Calculated properties

orthorhombic cesium rubidium palladium hydride CsRbPdH2 in Cmcm / LC-ωPBE (remark: doubtful: it includes the strain energy of another functional's geometry) / formation energy referenced to the I4/mmm phases of Cs2PdH2 and Rb2PdH2 5.223 meV per atom